Crystal, Symmetry, Method, Result
C4H3Cl4O4Rb, P-1, r2SCAN + spin-orbit coupling, energy separation of the spin-split valence bands 0.00 meV; linear-in-k valence-band spin-splitting parameter 0.00 eV Å; energy separation of the spin-split conduction bands 0.00 meV; spin-splitting parameter α of the conduction band 0.00 eV Å
CsClO4, Pnma, r2SCAN + spin-orbit coupling, energy separation of the spin-split valence bands 0.00 meV; linear-in-k valence-band spin-splitting parameter 0.00 eV Å; energy separation of the spin-split conduction bands 0.00 meV; spin-splitting parameter α of the conduction band 0.00 eV Å
LaAsS3, "Pna21, #33", r2SCAN + spin-orbit coupling, energy separation of the spin-split valence bands 0.00 meV; linear-in-k valence-band spin-splitting parameter 0.12 eV Å; energy separation of the spin-split conduction bands 14 meV
LiYW2O8 (lithium yttrium tungsten oxide), "P2/c, #13", r2SCAN + spin-orbit coupling, energy separation of the spin-split valence bands 0.00 meV; linear-in-k valence-band spin-splitting parameter 0.00 eV Å; energy separation of the spin-split conduction bands 0.00 meV; spin-splitting parameter α of the conduction band 0.00 eV Å
Zn3In2O6 (zinc indium oxide), "R3m, #160", r2SCAN + spin-orbit coupling, energy separation of the spin-split valence bands 0.00 meV; energy separation of the spin-split conduction bands 0.00 meV
SeF, "P1, #1", r2SCAN + spin-orbit coupling, energy separation of the spin-split valence bands 11 meV; linear-in-k valence-band spin-splitting parameter 0.21 eV Å; energy separation of the spin-split conduction bands 16 meV; spin-splitting parameter α of the conduction band 0.24 eV Å
Sr2CdZnO2S2, "P3m1, #156", r2SCAN + spin-orbit coupling, energy separation of the spin-split valence bands 0.00 meV; energy separation of the spin-split conduction bands 0.00 meV
Rb3ScSb2Te6, "C2/m, #12", r2SCAN + spin-orbit coupling, energy separation of the spin-split valence bands 0.00 meV; linear-in-k valence-band spin-splitting parameter 0.00 eV Å; energy separation of the spin-split conduction bands 0.00 meV; spin-splitting parameter α of the conduction band 0.00 eV Å
Rb2SiTeSe2, C2/m, r2SCAN + spin-orbit coupling, energy separation of the spin-split valence bands 0.00 meV; linear-in-k valence-band spin-splitting parameter 0.00 eV Å; energy separation of the spin-split conduction bands 0.00 meV; spin-splitting parameter α of the conduction band 0.00 eV Å
K2BiAuCl6 (potassium bismuth gold chloride), "P1, #1", r2SCAN + spin-orbit coupling, energy separation of the spin-split valence bands 92 meV; energy separation of the spin-split conduction bands 50 meV; spin-splitting parameter α of the conduction band 0.24 eV Å
C8H18Cu2I2N2, "P21/c, #14", r2SCAN + spin-orbit coupling, energy separation of the spin-split valence bands 0.00 meV; linear-in-k valence-band spin-splitting parameter 0.00 eV Å; energy separation of the spin-split conduction bands 0.00 meV; spin-splitting parameter α of the conduction band 0.00 eV Å
K2BiWO4(PO4), "Ibca, #73", r2SCAN + spin-orbit coupling, energy separation of the spin-split valence bands 0.00 meV; linear-in-k valence-band spin-splitting parameter 0.00 eV Å; energy separation of the spin-split conduction bands 0.00 meV; spin-splitting parameter α of the conduction band 0.00 eV Å
NbO2F, "Cc, #9", r2SCAN + spin-orbit coupling, energy separation of the spin-split valence bands 7 meV; linear-in-k valence-band spin-splitting parameter 0.06 eV Å; energy separation of the spin-split conduction bands 0.00 meV; spin-splitting parameter α of the conduction band 0.13 eV Å
Ba5SiO4Br6, "C2/c, #15", r2SCAN + spin-orbit coupling, energy separation of the spin-split valence bands 0.00 meV; linear-in-k valence-band spin-splitting parameter 0.00 eV Å; energy separation of the spin-split conduction bands 0.00 meV; spin-splitting parameter α of the conduction band 0.00 eV Å
K4Al3Si3O12Cl, P-43n, r2SCAN + spin-orbit coupling, energy separation of the spin-split valence bands 0.00 meV; energy separation of the spin-split conduction bands 0.00 meV
RbLiSnSe3 (rubidium lithium tin selenide), "P21/m, #11", r2SCAN + spin-orbit coupling, energy separation of the spin-split valence bands 0.00 meV; linear-in-k valence-band spin-splitting parameter 0.00 eV Å; energy separation of the spin-split conduction bands 0.00 meV; spin-splitting parameter α of the conduction band 0.00 eV Å